Calculations on PbRe$_{2}$O$_{6}$ in No. 166 with r2SCAN yield a strain at the best simple match to SrTiO3(111) that keeps its symmetry of 5.67 %.